Computed values

According to r²SCAN+rVV10, the band of the Si-O stretch of OH bonded to Si (mixed with the motion of the slab's own bonds; bend of OH bonded to Si; the higher in wavenumber of 2 such; 2 modes per cell) at the reacting site before the step O-H* + O-SiMe2(NMe2)* → (O)2SiMe2* + HNMe2 (earlier: SiMe2(NMe2)2 binds at O-H and loses NMe2 as HNMe2) on a-SiO2 terminated by OH at an areal density of 4.1 nm⁻² (1.5 nm² cell) (remark: not checked against measurements; one small patch, and a learned potential made the glass) has an integrated IR absorption intensity per cell, polarised along the surface normal of 170 km/mol.
According to r²SCAN+rVV10, the band of the antisymmetric C-H stretch of CH3 bonded to Si (6 modes per cell) at the reacting site after the step N-H* + SiMe3(NMe2) → N-SiMe3* + HNMe2 on 2×1-reconstructed (100) face of silicon with each row consisting of identically oriented NH2–Si–Si–H dimers (1.2 nm² cell) (remark: not checked against measurements; this method's intensities are noisy on Si and Ge, and weak ones by twofold or more; the product may have lower forms) has an integrated IR absorption intensity per cell, polarised along the surface normal of 20 km/mol.